InGaZnO4 in P2/m, S on O's site, with its cations ordered, on the O site with 1 Ga + 3 In neighbours at a mean 2.15 Å, net spin 0 μB at charge +6 and 1 μB at charge +5, in a metastable form at charge +6 by HISS (remark: it has rearranged away from the named sites; the same atoms are lower as another defect; one charge is never the lowest (negative U); an unsure charge correction; the carrier changes its orbital on the way; from an extrapolated curve; such barriers missed their lab check, and real ones can be far lower) → classical barrier for electron capture at charge state +6 (configuration-coordinate diagram) 0.00 eV, Marcus electron-capture barrier, q = +6 0.01 eV, non-radiative hole-capture barrier by Marcus theory, starting from charge state +5 0.00 eV
clean (100) surface of TiN, C atom (bonded to 3 H and Al) of intact adsorbed AlMe2Cl, coverage 0.86 per nm² by r²SCAN on r²SCAN+rVV10 geometries → Q_Bader of C (ground state) -0.70 e, q_Bader(C) with the core hole (hole charge included) -1.42 e, increase in the adsorbate's Bader electron population with the core hole (an overestimate of the charge transfer) 0.39
gas-phase electron-impact dissociative ionization SiHFClBr + e⁻ → Br⁺ + SiHFCl + 2e⁻ by PBE0-D3(BJ)//ωB97X-D3(BJ) (remark: not checked against measurements) → E_th (thermochemical, 0 K) 15.77 eV
methylated amorphous SiO2 with 2.8 Si-CH3/nm² and 1.4 OH/nm² (model of SiOCH), reaction O-H* + Ru(PhEt)(Et-chd) → O-Ru(Et-chd)(PhEt·H)* (Ru(PhEt)(Et-chd) = (1-ethyl-1,4-cyclohexadiene)(ethylbenzene)ruthenium), 1.45 nm² cell by r²SCAN+rVV10 (remark: one patch of a glass that a learned potential made; the slab may have a lower form) → Bader partial charge on the reacting O atom in the transition-state structure -1.46 e, Bader partial charge on the reacting H atom in the transition-state structure 0.45 e, Bader partial charge on the reacting Ru atom in the transition-state structure 0.77 e, Bader partial charge on the reacting C atom in the transition-state structure -0.16 e
diamond cubic elemental silicon, Nb interstitial defect, charge +1, spin 1, about C3v symmetry, nucleus: Si with 4 Si at 2.35 to 2.44 Å and 1 Nb at 2.75 Å, 2.75 Å from the atom with the most spin, mean of 3 alike by HSE (remark: sensitive to the k-mesh; the isotropic part lacks core polarization) → ²⁹Si principal hyperfine coupling constant (smallest in magnitude) 2.68 MHz, ²⁹Si principal hyperfine coupling constant (intermediate in magnitude) 3.30 MHz, largest-magnitude principal component of A(²⁹Si) -18.9 MHz
monoclinic P21/c ZrO2 with 6.25% cation-site Al doping and 1.56% of O sites vacant for charge compensation, clamped to the polar phase's (001) plane at +1% biaxial strain, in its own lowest orientation, one quasi-random Zr30Al2O63 cell by r²SCAN+rVV10 (remark: not checked against measurements) → pseudocubic short-axis length 5.094 Å, intermediate pseudocubic lattice parameter 5.174 Å, largest pseudocubic lattice parameter 5.309 Å
Hf0.5Zr0.5O2 in space group Pca2₁ (No. 29), (001) film at +2% biaxial strain, one quasi-random Hf16Zr16O64 cell, uniform polarization reversal with the polar and spacer layers swapping roles by r²SCAN+rVV10 (remark: this method missed its lab check; the path passes a structure below both polar states; real films switch at far lower fields) → intrinsic coercive field for forward switching, from the steepest slope of the energy path 33.9 MV/cm, intrinsic coercive field from the maximum slope of the switching path, backward 29.8 MV/cm
rhombohedral scandium(III) chloride (ScCl3) in R-3 by r²SCAN+rVV10//rev-vdW-DF2 (remark: not checked against measurements; has imaginary modes; counts from a magnetic state of an element, which rev-vdW-DF2 finds nonmagnetic) → harmonic-phonon reaction free energy for formation from solid Sc and Cl2 gas (200 °C, 1 bar) -2.212 eV per atom, harmonic-phonon reaction free energy for formation from solid Sc and Cl2 gas (300 °C, 1 bar) -2.153 eV per atom, harmonic-phonon reaction free energy for formation from solid Sc and Cl2 gas (400 °C, 1 bar) -2.096 eV per atom
amorphous indium zinc oxide with an atomic In:Zn ratio of 1:3, Zn atom (bonded to 4 O; 3.06 Å from the defect) at an O vacancy (charge +2; the missing O was bonded to 1 In and 3 Zn; nearest metals In at 2.1 Å, Zn at 2.3 Å, Zn at 2.7 Å, Zn at 3.1 Å and Zn at 3.2 Å) by r²SCAN (remark: such values missed their lab check; a learned potential made the glass) → ⁶⁷Zn C_Q 15.7 MHz, quadrupolar asymmetry parameter η_Q 0.73
interstitial O at the coincidence interface of Al3Sc(111) with two sheets of graphene, one solute atom per 0.87 nm², matched at 3:16 surface cells, rotated by 30°, graphene strained by 1.8% and 1.8% by r²SCAN+rVV10 (remark: not checked against measurements; an idealized interface, with no sites tried inside the graphene) → free-surface segregation energy from an interstitial site in bulk Al3Sc (negative if bound) (solute on the graphene fracture surface) 4.00 eV
reaction Ta(N(CH3)2)5(NH2)* → Ta(N(CH3)2)5(NH)* + H* on N-terminated ε-TaN(10-11) by harmonic transition-state theory on r²SCAN+rVV10//rev-vdW-DF2 (remark: the same calculation in rev-vdW-DF2 missed its lab check on barriers) → log10(k_f/s⁻¹) at 200 °C 3.6, log10(k_f/s⁻¹) at 300 °C 5.1, log10(k_f/s⁻¹) at 400 °C 6.2, log10 of the reverse rate constant in s⁻¹ at 300 °C, per site at unit coverages -7.2
amorphous oxide with a metal composition of In:Ga:Zn = 1:3:6, Zn atom (bonded to 3 O and 1 H; to 4 O without the defect; 1.65 Å from the defect) at interstitial H (charge -1; as H on metal; nearest metals Zn at 1.6 Å, Zn at 1.6 Å, In at 2.7 Å, Zn at 3.1 Å and Zn at 3.2 Å) by r²SCAN (remark: not checked against measurements; a learned potential made the glass; usually not the lowest form at this charge; includes a lasting rearrangement of the glass; without the cell's charged background, about 0.2 eV higher per unit of positive charge; with the core hole its sign may differ) → ΔE_B(Zn 1s, initial state) with respect to the pristine-film Zn average 0.27 eV, ΔE_B(Zn 1s, initial state) with respect to the same site in the defect-free cell 0.14 eV